Mn2FePd5 in I4/mmm by r2SCAN → resistivity times mean free path along worst axis 18.7 ×10⁻¹⁶ Ω m², spin polarisation of current -1 %
Bi2ZnCrO6 in Cm by r2SCAN+U → distance to the next valence band of its spin 0.39 eV